Relaxed structures from a DFT study of N on O's site in HfSiO4 (I41/amd)

They can include metastable forms and reference structures, such as a clean host or a free molecule. Learned potentials proposed many of the starting structures, and made any amorphous part.

A periodic cell (Hf30NO119Si30, charge +5), relaxed in HSE06:
180
Lattice="9.8718 3.2906 8.9562 3.2906 -9.8718 -8.9562 -3.2906 9.8718 -8.9562" pbc="T T T"
O 0.014 0.438 -16.76
Si 0.015 1.654 -15.686
O 1.214 -1.678 -15.236
O 1.226 1.655 -14.607
Hf 3.281 1.679 -14.176
O 3.258 -0.445 -13.816
O 0.014 3.727 -13.101
Hf 0.027 1.65 -12.689
Si 3.33 -1.519 -12.633
O 2.105 -4.88 -12.287
O 4.512 1.641 -12.261
O 2.098 1.652 -12.28
O 2.1 -1.695 -11.635
O 4.56 -1.458 -11.602
Si 3.341 -4.923 -11.218
Si 3.293 1.655 -11.182
Hf 0.026 4.938 -11.197
O 0.016 0.436 -10.774
O 0.017 2.872 -10.775
O 6.563 2.855 -10.789
O 3.387 -3.701 -10.15
O 3.32 -6.128 -10.134
O 3.253 0.436 -10.113
O 3.297 2.866 -10.098
Si 6.567 1.585 -9.765
Hf 3.306 -8.219 -9.706
Hf 3.261 -1.63 -9.666
Si 0.016 1.655 -9.706
Hf 3.305 4.933 -9.726
O 1.203 -1.681 -9.277
O 5.372 -1.671 -9.253
O 5.373 4.913 -9.286
O -1.197 4.954 -9.281
O 1.237 5.023 -9.248
O 5.361 1.572 -8.68
O 7.769 1.594 -8.673
O -1.262 8.248 -8.659
O 5.412 -4.979 -8.604
O 1.222 1.665 -8.62
Hf 3.374 -4.934 -8.245
Si 6.579 -1.659 -8.158
Hf 3.295 1.646 -8.209
Si 6.592 4.897 -8.224
Si 0.007 4.993 -8.193
O 3.285 -7 -7.803
O 3.286 -2.863 -7.804
O 3.275 -0.436 -7.796
O 3.257 3.779 -7.75
O 3.486 6.248 -7.778
O 6.584 -2.872 -7.104
O 6.569 -0.441 -7.11
O 6.578 3.705 -7.132
O 0.037 3.772 -7.106
O 6.585 6.123 -7.149
O -0.064 6.189 -7.08
Hf -0.114 8.329 -6.851
Hf 0.022 1.658 -6.76
Si 3.424 5.014 -6.754
Hf 6.618 -4.931 -6.679
Si 3.287 -1.652 -6.723
Hf 6.572 1.622 -6.73
O 2.037 8.077 -6.38
O 2.112 -4.894 -6.286
O 4.53 -4.947 -6.312
O 2.079 1.661 -6.309
O 4.503 1.669 -6.323
O 8.654 1.665 -6.323
O 4.651 8.608 -5.955
O 8.674 4.946 -5.651
O 2.107 5.388 -5.721
O 2.069 -1.658 -5.644
O 4.49 -1.648 -5.645
O 8.644 -1.628 -5.622
O 4.506 4.95 -5.572
Si 3.348 -4.935 -5.216
Hf 6.564 -1.641 -5.214
Si 3.296 1.654 -5.24
Si 9.849 1.656 -5.223
Hf -0.133 4.84 -5.222
Hf 6.639 4.882 -5.22
Si 2.026 6.996 -5.219
N 4.753 9.247 -4.977
O 6.604 7.04 -4.869
O 6.614 -6.143 -4.792
O 6.581 -3.719 -4.79
O 6.58 0.441 -4.812
O 0.012 0.482 -4.821
O 0.012 2.87 -4.818
O 6.586 2.86 -4.802
O 0.42 7.035 -4.707
O 3.293 0.45 -4.162
O 3.268 2.892 -4.18
O 3.31 -3.725 -4.148
O 9.905 -3.672 -4.127
O 9.854 0.449 -4.139
O 9.871 2.867 -4.148
O 3.117 7.057 -4.064
Hf 3.285 -1.646 -3.76
Si 6.595 -4.927 -3.718
Hf 9.83 -1.61 -3.704
Si 6.583 1.643 -3.73
Si 0.009 1.673 -3.716
Hf 3.396 4.857 -3.599
Si 6.532 8.045 -3.632
O 1.169 -1.692 -3.361
O 1.252 4.889 -3.369
O 5.342 -1.632 -3.328
O 7.774 -1.632 -3.316
O 5.423 4.974 -3.278
O 7.821 4.957 -3.319
O 1.224 1.66 -2.659
O 5.368 1.662 -2.658
O 7.771 8.257 -2.676
O 5.382 -4.944 -2.637
O 7.804 -4.921 -2.64
O 7.789 1.653 -2.64
O 5.284 8.081 -2.643
Si 6.553 -1.632 -2.267
Hf 9.881 -4.891 -2.21
Hf 3.299 1.612 -2.244
Hf 9.853 1.66 -2.235
Si 6.646 4.947 -2.204
Hf 3.262 8.134 -2.075
O 3.323 10.277 -1.978
O 3.243 -2.861 -1.855
O 3.235 -0.436 -1.866
O 9.825 -2.837 -1.8
O 9.835 -0.419 -1.809
O 3.363 3.697 -1.802
O 3.312 6.093 -1.77
O 6.547 -2.838 -1.176
O 6.555 -0.428 -1.173
O 6.533 10.286 -1.193
O 6.622 3.733 -1.137
O 6.634 6.166 -1.138
Si 3.222 -1.645 -0.805
Hf 6.59 1.669 -0.754
Si 9.828 -1.624 -0.736
Si 3.345 4.882 -0.691
Hf 6.601 8.233 -0.68
O 11.091 -4.939 -0.341
O 4.523 1.628 -0.335
O 8.653 1.613 -0.296
O 2.095 1.678 -0.337
O 4.493 8.22 -0.293
O 11.104 -1.652 0.293
O 4.437 -1.622 0.272
O 8.685 4.946 0.343
O 8.657 -1.626 0.416
O 4.551 4.921 0.366
Hf 6.476 -1.628 0.618
Si 3.309 1.687 0.732
Hf 6.517 11.529 0.723
Si 9.871 1.606 0.772
Hf 6.614 4.935 0.777
O 6.594 0.361 1.213
O 6.571 2.827 1.189
O 6.592 7.03 1.184
O 6.571 9.449 1.163
O 3.299 0.465 1.799
O 9.878 2.849 1.828
O 3.343 2.866 1.843
O 9.893 0.409 1.897
Hf 10.076 -1.727 2.107
Si 6.572 1.608 2.244
Si 6.546 8.248 2.251
O 5.4 4.967 2.675
O 7.825 4.966 2.666
O 7.801 1.621 3.329
O 7.765 8.26 3.335
O 5.407 1.56 3.38
Hf 9.903 1.798 3.734
Si 6.611 5.015 3.735
O 9.432 -0.454 4.266
O 6.596 3.794 4.818
Hf 6.57 1.842 5.228
O 8.638 1.715 5.617
O 8.664 4.962 6.299
Si 9.845 1.643 6.706
O 9.869 2.855 7.78

A periodic cell (Hf30NO119Si30, charge +4, net moment 1 μB), relaxed in HSE06:
180
Lattice="9.8718 3.2906 8.9562 3.2906 -9.8718 -8.9562 -3.2906 9.8718 -8.9562" pbc="T T T"
O 0.004 0.432 -16.751
Si 0.009 1.65 -15.679
O 1.209 -1.681 -15.231
O 1.221 1.648 -14.6
Hf 3.274 1.685 -14.171
O 3.264 -0.448 -13.817
O 0.026 3.725 -13.091
Hf 0.018 1.651 -12.681
Si 3.334 -1.519 -12.63
O 2.094 -4.898 -12.278
O 2.096 1.648 -12.275
O 4.511 1.646 -12.26
O 2.104 -1.687 -11.632
O 4.574 -1.46 -11.609
Si 3.332 -4.928 -11.211
Si 3.293 1.657 -11.18
Hf -0.001 4.935 -11.187
O 6.589 0.421 -10.921
O 0.009 0.438 -10.775
O 0.021 2.868 -10.762
O 6.571 2.867 -10.785
O 3.376 -3.699 -10.154
O 3.308 -6.13 -10.125
O 3.261 0.438 -10.112
O 3.29 2.868 -10.097
Si 6.56 1.602 -9.757
Hf 3.295 -8.221 -9.7
Hf 3.273 -1.632 -9.668
Si 0.011 1.65 -9.696
Hf 3.295 4.938 -9.721
O 1.204 -1.651 -9.289
O 5.384 -1.662 -9.263
O -1.198 4.945 -9.262
O 5.366 4.935 -9.271
O 1.232 5.016 -9.235
O 5.354 1.598 -8.672
O 7.762 1.6 -8.666
O -1.264 8.26 -8.66
O 5.401 -4.958 -8.606
O 1.217 1.645 -8.611
Hf 3.347 -4.94 -8.232
Si 6.588 -1.647 -8.168
Hf 3.287 1.644 -8.206
Si 6.583 4.947 -8.199
Si 0.005 4.978 -8.177
O 3.303 -7.01 -7.802
O 3.287 -2.859 -7.805
O 3.287 -0.435 -7.799
O 3.461 6.238 -7.775
O 3.247 3.771 -7.749
O 6.595 -2.859 -7.11
O 6.575 -0.427 -7.117
O 6.572 3.733 -7.127
O 0.035 3.752 -7.094
O -0.077 6.176 -7.069
O 6.573 6.161 -7.115
Hf -0.122 8.326 -6.856
Si 3.408 5.004 -6.752
Hf 6.614 -4.921 -6.68
Si 3.293 -1.649 -6.723
Hf 0.012 1.614 -6.733
Hf 6.567 1.647 -6.725
O 1.995 8.038 -6.382
O 2.16 -4.953 -6.311
O 4.549 -4.934 -6.298
O 2.074 1.65 -6.301
O 4.496 1.674 -6.319
O 8.649 1.662 -6.315
O 4.471 8.603 -6.014
O 2.082 5.359 -5.719
O 2.081 -1.644 -5.645
O 4.498 -1.648 -5.648
O 8.643 -1.621 -5.618
O 4.485 4.942 -5.567
O 8.671 4.954 -5.642
Si 3.361 -4.939 -5.208
Hf 6.565 -1.631 -5.216
Si 3.291 1.651 -5.235
Si 9.845 1.653 -5.218
Hf -0.147 4.804 -5.214
Hf 6.627 4.931 -5.214
Si 1.985 6.961 -5.216
N 4.056 9.164 -5.104
O 6.607 -6.136 -4.785
O 6.586 -3.71 -4.785
O -0.015 0.425 -4.81
O 6.57 0.452 -4.812
O 0.002 2.833 -4.806
O 6.578 2.875 -4.806
O 6.547 7.037 -4.831
O 0.392 7.016 -4.691
O 3.303 0.45 -4.155
O 3.254 2.887 -4.173
O 3.301 -3.727 -4.144
O 9.893 -3.67 -4.109
O 9.856 0.447 -4.131
O 9.869 2.865 -4.145
O 3.096 7.036 -4.077
Hf 3.274 -1.646 -3.759
Si 6.588 -4.919 -3.712
Hf 9.824 -1.609 -3.681
Si -0.003 1.617 -3.716
Si 6.575 1.66 -3.733
Si 6.577 8.227 -3.72
Hf 3.393 4.853 -3.596
O 1.243 4.878 -3.363
O 1.193 -1.629 -3.324
O 5.34 -1.63 -3.326
O 7.77 -1.623 -3.311
O 5.41 4.957 -3.275
O 7.816 4.964 -3.312
O 1.213 1.638 -2.653
O 5.362 1.675 -2.656
O 5.301 8.245 -2.71
O 5.377 -4.933 -2.63
O 7.8 -4.918 -2.633
O 7.783 1.658 -2.646
O 7.768 8.199 -2.627
Si 6.547 -1.626 -2.262
Hf 9.876 -4.877 -2.191
Hf 3.288 1.613 -2.24
Hf 9.85 1.66 -2.234
Si 6.634 4.957 -2.206
Hf 3.302 8.155 -2.095
O 3.255 -0.43 -1.856
O 3.24 -2.861 -1.848
O 9.819 -2.822 -1.768
O 9.83 -0.417 -1.783
O 3.343 3.704 -1.796
O 3.33 6.106 -1.775
O 6.548 -2.832 -1.17
O 6.551 -0.422 -1.17
O 6.561 10.302 -1.175
O 6.618 3.741 -1.138
O 6.594 6.167 -1.133
Si 3.226 -1.643 -0.802
Hf 6.579 1.679 -0.756
Si 9.827 -1.613 -0.683
Si 3.335 4.896 -0.689
Hf 6.611 8.236 -0.719
O 11.082 -4.909 -0.322
O 4.511 1.649 -0.334
O 8.646 1.637 -0.316
O 2.086 1.671 -0.336
O 4.502 8.225 -0.31
O 4.436 -1.627 0.277
O 11.096 -1.626 0.339
O 8.677 4.942 0.348
O 4.54 4.919 0.371
O 8.64 -1.613 0.453
Hf 6.491 -1.624 0.625
Si 3.299 1.692 0.735
Hf 6.512 11.524 0.724
Si 9.864 1.63 0.75
Hf 6.607 4.948 0.777
O 6.545 0.384 1.198
O 6.578 2.843 1.191
O 6.584 7.031 1.183
O 6.57 9.452 1.165
O 9.873 0.42 1.84
O 3.294 0.468 1.801
O 9.859 2.838 1.834
O 3.322 2.872 1.844
Si 6.552 1.622 2.243
Si 6.542 8.248 2.249
Hf 10.073 -1.645 2.253
O 5.394 4.973 2.685
O 7.815 4.977 2.674
O 7.768 1.573 3.34
O 7.757 8.249 3.341
O 5.381 1.605 3.372
Hf 9.902 1.652 3.738
Si 6.604 5.019 3.746
O 9.96 -0.437 4.15
O 6.598 3.796 4.824
Hf 6.574 1.843 5.228
O 8.639 1.639 5.619
O 8.655 4.949 6.31
Si 9.849 1.647 6.708
O 9.832 2.859 7.786

A periodic cell (Hf30NO119Si30, charge +2, net moment 1 μB), relaxed in HSE06:
180
Lattice="9.8718 3.2906 8.9562 3.2906 -9.8718 -8.9562 -3.2906 9.8718 -8.9562" pbc="T T T"
O -0.012 0.428 -16.755
Si 0.006 1.641 -15.68
O 1.16 -1.662 -15.256
O 1.218 1.639 -14.604
Hf 3.295 1.628 -14.201
O 3.224 -0.439 -13.776
O 0.014 3.713 -13.116
Si 3.278 -1.648 -12.7
Hf 0.017 1.637 -12.693
O 2.054 -4.929 -12.257
O 2.09 1.642 -12.281
O 4.515 1.615 -12.292
O 4.514 -1.614 -11.65
O 2.079 -1.673 -11.608
Si 3.275 -4.95 -11.195
Si 3.305 1.603 -11.217
Hf -0.017 4.928 -11.212
O 0.01 0.437 -10.78
O 6.568 0.429 -10.844
O 0.022 2.863 -10.783
O 6.568 2.872 -10.784
O 3.273 -6.151 -10.106
O 3.305 -3.734 -10.122
O 3.287 0.416 -10.117
O 3.307 2.82 -10.126
Hf 3.299 4.849 -9.859
Hf 3.287 -8.234 -9.699
Hf 3.292 -1.661 -9.717
Si 6.562 1.629 -9.74
Si 0.016 1.652 -9.707
O 1.212 -1.654 -9.286
O 5.368 -1.649 -9.306
O -1.187 4.935 -9.297
O 1.254 4.994 -9.304
O 5.34 4.995 -9.294
O 5.35 1.643 -8.654
O 7.766 1.623 -8.65
O 5.387 -4.949 -8.626
O 1.237 1.673 -8.637
O -1.254 8.219 -8.636
Hf 3.327 -4.944 -8.238
Si 6.581 -1.644 -8.228
Hf 3.293 1.617 -8.211
Si 0.032 4.947 -8.226
Si 6.56 4.953 -8.212
O 3.32 4.06 -7.873
O 3.297 -7.017 -7.799
O 3.293 -2.858 -7.809
O 3.297 -0.423 -7.799
O 6.593 -2.856 -7.15
O 6.568 -0.433 -7.146
O 0.025 3.739 -7.144
O 6.568 3.731 -7.146
O 0.03 6.16 -7.147
O 6.555 6.16 -7.118
O 3.586 6.656 -6.891
Hf 6.612 -4.941 -6.736
Si 3.3 -1.65 -6.73
Hf 6.573 1.645 -6.736
Hf 0.005 1.66 -6.724
Hf -0.108 8.231 -6.732
Si 3.367 4.985 -6.579
O 2.135 -4.955 -6.322
O 4.535 -4.943 -6.318
O 8.627 1.639 -6.305
O 2.097 1.692 -6.331
O 4.49 1.695 -6.327
O 1.953 8.33 -6.347
O 2.087 -1.651 -5.657
O 4.509 -1.657 -5.654
O 8.659 -1.628 -5.63
O 2.083 4.92 -5.62
O 8.667 4.94 -5.646
O 4.536 4.745 -5.52
Si 3.101 7.586 -5.543
O 4.169 8.857 -5.353
Si 3.347 -4.95 -5.229
Hf 6.581 -1.653 -5.246
Si 3.29 1.632 -5.232
Si 9.828 1.641 -5.215
Hf -0.017 4.928 -5.225
Hf 6.611 4.912 -5.206
O 6.512 7.044 -4.858
O 6.603 -6.166 -4.842
O 6.59 -3.731 -4.84
O 6.557 0.419 -4.807
O 0.024 0.453 -4.82
O 6.603 2.846 -4.813
O -0.005 2.864 -4.812
O 0.007 7.01 -4.82
O 3.301 -3.738 -4.163
O 3.305 0.405 -4.181
N 3.605 9.421 -4.225
O 9.885 -3.693 -4.128
O 9.842 0.436 -4.127
O 3.257 2.803 -4.114
O 9.852 2.856 -4.145
O 3.13 6.865 -4.139
Si 6.591 -4.95 -3.788
Hf 3.281 -1.663 -3.757
Hf 9.856 -1.63 -3.704
Si 6.578 1.635 -3.738
Si 0.004 1.655 -3.732
Si 6.58 8.231 -3.741
Hf 3.29 4.821 -3.644
O 5.351 -1.714 -3.304
O 7.776 -1.694 -3.303
O 1.215 -1.631 -3.327
O 1.195 4.888 -3.308
O 5.382 4.953 -3.282
O 7.804 4.969 -3.323
O 5.379 -4.958 -2.703
O 7.796 -4.949 -2.695
O 5.366 1.659 -2.66
O 5.363 8.208 -2.677
O 7.79 8.192 -2.665
O 1.208 1.64 -2.649
O 7.783 1.645 -2.649
Hf 3.291 8.189 -2.258
Hf 9.892 -4.907 -2.23
Si 6.563 -1.697 -2.245
Hf 3.282 1.603 -2.237
Hf 9.869 1.648 -2.227
Si 6.604 4.966 -2.23
O 3.24 -2.876 -1.849
O 9.806 -2.838 -1.766
O 3.259 -0.453 -1.849
O 9.796 -0.428 -1.77
O 3.308 3.689 -1.789
O 3.303 6.118 -1.816
O 6.551 -0.439 -1.2
O 6.611 3.747 -1.163
O 6.574 10.302 -1.185
O 6.575 -2.867 -1.071
O 6.606 6.163 -1.142
Si 3.22 -1.665 -0.783
Hf 6.584 1.71 -0.778
Si 9.796 -1.631 -0.679
Si 3.315 4.92 -0.73
Hf 6.586 8.234 -0.74
O 4.5 8.231 -0.353
O 11.066 -4.923 -0.331
O 2.081 1.631 -0.338
O 4.513 1.604 -0.339
O 8.653 1.664 -0.321
O 4.457 -1.656 0.268
O 4.527 4.931 0.336
O 8.682 4.941 0.334
O 11.059 -1.635 0.353
O 8.605 -1.615 0.479
Hf 6.449 -1.479 0.614
Si 3.295 1.635 0.734
Si 9.874 1.654 0.748
Hf 6.535 11.515 0.732
Hf 6.604 4.963 0.756
O 6.56 2.872 1.145
O 6.613 0.453 1.151
O 6.585 7.033 1.167
O 6.573 9.446 1.153
O 3.279 0.422 1.808
O 9.862 0.438 1.832
O 3.315 2.846 1.807
O 9.905 2.871 1.816
Si 6.597 1.679 2.235
Si 6.579 8.244 2.245
Hf 10.034 -1.621 2.266
O 5.389 4.964 2.659
O 7.807 4.968 2.653
O 5.392 1.618 3.314
O 7.819 1.737 3.287
O 7.793 8.25 3.319
Hf 9.887 1.675 3.727
Si 6.599 4.981 3.734
O 9.977 -0.427 4.138
O 6.6 3.768 4.807
Hf 6.606 1.721 5.2
O 8.673 1.672 5.618
O 8.661 4.948 6.302
Si 9.873 1.652 6.706
O 9.855 2.855 7.791

A periodic cell (Hf30NO119Si30, charge +3, net moment 2 μB), relaxed in HSE06:
180
Lattice="9.8718 3.2906 8.9562 3.2906 -9.8718 -8.9562 -3.2906 9.8718 -8.9562" pbc="T T T"
O -0.049 0.41 -16.809
Si -0.014 1.613 -15.703
O 1.217 -1.658 -15.316
O 1.199 1.616 -14.622
Hf 3.282 1.665 -14.187
O 3.305 -0.432 -13.73
O -0.004 3.72 -13.111
Hf -0.004 1.645 -12.73
Si 3.302 -1.641 -12.643
O 2.084 -4.936 -12.267
O 2.063 1.654 -12.276
O 4.495 1.654 -12.276
O 2.083 -1.64 -11.59
O 4.516 -1.634 -11.586
Si 3.295 -4.909 -11.197
Si 3.281 1.658 -11.203
Hf 0 4.953 -11.207
O -0.014 0.431 -10.777
O 6.583 0.437 -10.779
O -0.019 2.864 -10.787
O 6.545 2.859 -10.779
O 3.288 -6.125 -10.111
O 3.292 -3.711 -10.114
O 3.278 0.448 -10.127
O 3.277 2.867 -10.122
Hf 3.305 -8.114 -9.698
Hf 3.304 -1.632 -9.699
Si 6.535 1.649 -9.712
Si -0.024 1.656 -9.715
Hf 3.284 4.945 -9.703
O 1.208 -1.641 -9.292
O 5.378 -1.629 -9.277
O 5.368 4.944 -9.29
O -1.225 4.964 -9.287
O 1.194 4.967 -9.289
N -1.71 8.652 -9.263
O 5.364 -4.934 -8.627
O 5.347 1.636 -8.62
O 1.194 1.657 -8.649
O 7.762 1.692 -8.642
Hf 3.29 -4.91 -8.196
Si 6.59 -1.639 -8.204
Hf 3.284 1.67 -8.223
Si 6.583 4.929 -8.216
Si -0.014 4.971 -8.206
Hf 9.686 1.554 -8.071
O 3.292 -7.023 -7.806
O 3.3 -2.84 -7.813
O 3.287 -0.408 -7.815
O 3.279 3.746 -7.807
O 3.263 6.169 -7.797
O 6.59 -2.852 -7.13
O 6.613 -0.418 -7.135
O -0.003 3.741 -7.139
O 6.57 3.717 -7.136
O 6.587 6.142 -7.139
O -0.064 6.19 -7.129
Si 3.3 -1.623 -6.751
Hf 6.578 -4.935 -6.717
Hf 6.519 1.649 -6.688
Hf -0.015 1.656 -6.705
Si 3.277 4.952 -6.721
Hf 0.07 8.235 -6.572
O 2.082 -4.923 -6.305
O 4.501 -4.94 -6.314
O 2.058 1.689 -6.331
O 4.478 1.676 -6.315
O 2.105 8.237 -6.303
O 4.512 8.222 -6.318
O 8.647 1.619 -6.246
O 2.086 -1.632 -5.685
O 4.515 -1.627 -5.677
O 8.656 4.91 -5.656
O 8.671 -1.677 -5.622
O 2.061 4.954 -5.648
O 4.491 4.95 -5.648
Si 3.296 -4.939 -5.23
Hf 6.603 -1.653 -5.23
Si 9.912 1.63 -5.211
Si 3.259 1.678 -5.246
Hf -0.004 4.919 -5.208
Hf 6.57 4.93 -5.242
Si 3.325 8.236 -5.219
O 6.569 -6.15 -4.805
O 6.582 -3.729 -4.817
O 0.035 0.416 -4.813
O 6.555 0.432 -4.81
O -0.026 2.84 -4.793
O 6.576 2.854 -4.813
O 0.02 7.02 -4.771
O 6.597 7.004 -4.816
O 3.315 -3.725 -4.16
O 3.259 0.453 -4.202
O 9.911 2.845 -4.15
O 3.279 2.88 -4.158
O 9.896 -3.744 -4.132
O 9.922 0.415 -4.15
O 3.294 7.025 -4.148
O 3.317 9.447 -4.144
Hf 3.341 -1.63 -3.83
Si 6.576 -4.932 -3.731
Hf 9.877 -1.668 -3.719
Si 0.009 1.617 -3.725
Si 6.586 1.643 -3.733
Hf 3.289 4.956 -3.736
Si 6.582 8.212 -3.739
O 1.265 -1.786 -3.388
O 5.385 -1.675 -3.353
O 7.801 -1.642 -3.298
O 1.214 4.936 -3.314
O 5.373 4.927 -3.324
O 7.802 4.913 -3.311
O 5.362 -4.933 -2.653
O 7.785 -4.922 -2.65
O 7.803 1.626 -2.664
O 5.378 1.67 -2.656
O 5.377 8.204 -2.653
O 7.792 8.233 -2.657
O 1.218 1.657 -2.643
Hf 3.311 1.698 -2.274
Hf 9.862 -4.942 -2.236
Si 6.57 -1.648 -2.248
Hf 9.874 1.613 -2.24
Si 6.578 4.909 -2.245
Hf 3.302 8.227 -2.23
O 3.439 -0.378 -1.965
O 3.257 -2.831 -1.852
O 9.886 -2.867 -1.818
O 9.872 -0.443 -1.82
O 3.294 3.742 -1.825
O 3.292 6.158 -1.822
O 6.52 -0.446 -1.153
O 6.577 3.707 -1.158
O 6.581 6.119 -1.166
O 6.525 -2.841 -1.146
O 0.64 -0.614 -1.143
O 6.528 10.259 -1.128
Si 3.28 -1.548 -0.906
Si 9.87 -1.654 -0.743
Hf 6.57 1.636 -0.744
Si 3.286 4.949 -0.744
Hf 6.575 8.158 -0.745
O 11.093 -4.957 -0.335
O 2.084 1.629 -0.335
O 4.501 1.635 -0.324
O 8.655 1.631 -0.34
O 4.512 8.224 -0.327
O 8.642 -1.65 0.322
O 11.076 -1.646 0.339
O 4.497 4.936 0.335
O 8.645 4.941 0.322
O 4.203 -1.617 0.389
Hf 6.596 -1.644 0.734
Si 9.866 1.644 0.735
Si 3.291 1.632 0.752
Hf 6.555 4.905 0.76
O 6.577 0.418 1.17
O 6.591 2.838 1.17
O 6.587 6.985 1.162
O 6.576 9.404 1.195
O 3.239 0.408 1.829
O 9.868 0.44 1.821
O 3.294 2.843 1.83
O 9.863 2.869 1.802
Hf 9.88 -1.657 2.236
Si 6.586 1.629 2.253
Si 6.589 8.176 2.258
O 5.368 4.923 2.663
O 7.791 4.918 2.657
O 5.367 1.626 3.321
O 7.799 1.64 3.34
O 7.802 8.191 3.326
Hf 9.884 1.638 3.694
Si 6.582 4.921 3.738
O 9.841 -0.437 4.149
O 6.583 3.712 4.817
Hf 6.574 1.649 5.238
O 8.702 1.728 5.727
O 8.698 4.834 6.35
Si 9.971 1.458 6.65

A periodic cell (Hf30NO119Si30, charge +1), relaxed in HSE06:
180
Lattice="9.8718 3.2906 8.9562 3.2906 -9.8718 -8.9562 -3.2906 9.8718 -8.9562" pbc="T T T"
O -0.078 0.436 -16.79
Si -0.019 1.629 -15.689
O 1.222 -1.66 -15.301
O 1.202 1.626 -14.618
Hf 3.285 1.663 -14.182
O 3.305 -0.434 -13.736
O -0.001 3.721 -13.112
Si 3.3 -1.646 -12.655
Hf -0.005 1.649 -12.697
O 2.083 -4.937 -12.266
O 2.079 1.655 -12.287
O 4.506 1.652 -12.275
O 2.084 -1.648 -11.595
O 4.513 -1.641 -11.592
Si 3.295 -4.926 -11.194
Si 3.287 1.653 -11.205
Hf -0.001 4.954 -11.204
O -0.008 0.438 -10.787
O 6.588 0.436 -10.782
O -0.011 2.867 -10.788
O 6.55 2.86 -10.781
O 3.288 -6.143 -10.113
O 3.292 -3.722 -10.114
O 3.282 0.442 -10.129
O 3.284 2.864 -10.125
Hf 3.318 -8.163 -9.684
Hf 3.293 -1.634 -9.699
Si 6.551 1.649 -9.71
Si -0.011 1.654 -9.714
Hf 3.279 4.938 -9.705
O 1.208 -1.642 -9.287
O 5.371 -1.634 -9.281
O 5.367 4.945 -9.291
O -1.224 4.965 -9.292
O 1.198 4.961 -9.284
N -1.664 8.617 -9.163
O 5.368 -4.936 -8.629
O 5.355 1.635 -8.626
O 1.2 1.656 -8.636
O 7.774 1.701 -8.645
Hf 3.289 -4.918 -8.203
Si 6.584 -1.644 -8.209
Hf 3.273 1.662 -8.227
Si 6.583 4.933 -8.217
Si -0.016 4.969 -8.208
Hf 9.757 1.569 -8.12
O 3.293 -7.014 -7.803
O 3.295 -2.846 -7.808
O 3.288 -0.417 -7.809
O 3.286 3.744 -7.808
O 3.261 6.166 -7.797
O 6.585 -2.854 -7.131
O 6.61 -0.423 -7.141
O 6.572 3.724 -7.136
O -0.008 3.751 -7.129
O 6.585 6.148 -7.145
O -0.067 6.19 -7.133
Hf 6.585 -4.936 -6.72
Si 3.297 -1.63 -6.74
Hf -0.005 1.653 -6.729
Hf 6.546 1.652 -6.705
Si 3.278 4.949 -6.723
Hf 0.046 8.246 -6.61
O 2.079 -4.928 -6.308
O 4.502 -4.942 -6.316
O 8.651 1.624 -6.258
O 2.068 1.685 -6.326
O 4.49 1.671 -6.319
O 2.09 8.238 -6.306
O 4.498 8.219 -6.321
O 2.086 -1.64 -5.67
O 4.516 -1.634 -5.673
O 8.668 -1.67 -5.625
O 2.064 4.949 -5.649
O 8.653 4.933 -5.644
O 4.492 4.95 -5.649
Si 3.295 -4.942 -5.234
Hf 6.596 -1.649 -5.232
Si 9.9 1.635 -5.217
Si 3.275 1.671 -5.248
Hf -0.007 4.922 -5.216
Hf 6.575 4.934 -5.234
Si 3.311 8.233 -5.223
O 6.578 -6.144 -4.81
O 6.586 -3.726 -4.816
O 0.041 0.422 -4.816
O 6.567 0.432 -4.814
O -0.022 2.845 -4.791
O 6.578 2.853 -4.817
O 0.019 7.018 -4.783
O 6.592 7.011 -4.827
O 3.314 -3.729 -4.167
O 3.274 0.448 -4.201
O 3.286 2.873 -4.159
O 9.905 2.851 -4.154
O 3.279 7.02 -4.154
O 9.9 -3.737 -4.133
O 9.912 0.424 -4.148
O 3.313 9.443 -4.146
Hf 3.337 -1.641 -3.796
Si 6.58 -4.931 -3.733
Hf 9.876 -1.653 -3.719
Si 0.013 1.62 -3.727
Si 6.588 1.644 -3.737
Hf 3.291 4.948 -3.735
Si 6.575 8.21 -3.739
O 1.259 -1.775 -3.361
O 5.395 -1.666 -3.36
O 7.803 -1.642 -3.295
O 1.213 4.929 -3.314
O 5.368 4.93 -3.325
O 7.789 4.919 -3.324
O 5.369 -4.935 -2.654
O 7.791 -4.922 -2.654
O 7.801 1.628 -2.663
O 5.379 1.664 -2.661
O 5.362 8.168 -2.667
O 7.787 8.23 -2.662
O 1.223 1.648 -2.647
Hf 3.31 1.673 -2.269
Hf 9.869 -4.938 -2.236
Si 6.569 -1.648 -2.247
Hf 9.875 1.646 -2.233
Si 6.579 4.914 -2.247
Hf 3.299 8.223 -2.232
O 3.415 -0.396 -1.963
O 3.302 -2.831 -1.869
O 9.881 -2.86 -1.818
O 9.868 -0.434 -1.821
O 3.301 3.734 -1.828
O 3.286 6.151 -1.826
O 6.53 -2.845 -1.151
O 6.522 -0.445 -1.154
O 6.578 3.707 -1.163
O 6.584 6.121 -1.165
O 6.428 10.218 -1.178
O 0.572 -0.619 -1.093
Si 3.184 -1.556 -0.873
Si 9.859 -1.645 -0.744
Hf 6.577 1.642 -0.745
Si 3.292 4.941 -0.746
Hf 6.573 8.173 -0.75
O 11.089 -4.952 -0.341
O 4.505 1.628 -0.326
O 8.655 1.636 -0.333
O 2.088 1.667 -0.333
O 4.502 8.205 -0.332
O 8.63 -1.645 0.32
O 11.069 -1.642 0.335
O 4.502 4.935 0.333
O 8.655 4.939 0.328
O 4.217 -1.634 0.374
Hf 6.56 -1.645 0.728
Si 9.867 1.646 0.743
Hf 6.581 4.912 0.75
Si 3.293 1.635 0.752
O 6.574 0.419 1.171
O 6.591 2.839 1.169
O 6.586 6.987 1.166
O 6.578 9.403 1.183
O 3.265 0.43 1.846
O 9.867 0.435 1.824
O 3.302 2.851 1.826
O 9.866 2.859 1.819
Hf 9.87 -1.649 2.235
Si 6.588 1.632 2.253
Si 6.587 8.185 2.254
O 5.374 4.93 2.661
O 7.798 4.921 2.657
O 5.373 1.635 3.325
O 7.799 1.638 3.341
O 7.795 8.203 3.329
Hf 9.887 1.644 3.714
Si 6.588 4.928 3.736
O 9.833 -0.436 4.152
O 6.586 3.719 4.815
Hf 6.587 1.651 5.238
O 8.709 1.75 5.718
O 8.7 4.835 6.347
Si 9.965 1.489 6.693
